Computed values

α-GeTe (space group R3m, No. 160), neutral germanium vacancy defect (Vac_{Ge}), under +1% of biaxial strain in the (0001) plane, 32-atom cell, Te-rich
functional: LAK
remark: doubtful: it includes the strain energy of another functional's geometry
energy of formation: 0.1 eV

FeCoO4 (space group P2/m, No. 10), 2D form, 2 layers
functional: PBE+D3(BJ)
DOS near E_F (about ±0.2 eV): 0.586 states/eV per atom
spin polarisation in the vicinity of the Fermi level: -91.63 %
largest atomic spin magnetic moment: 2.046 μB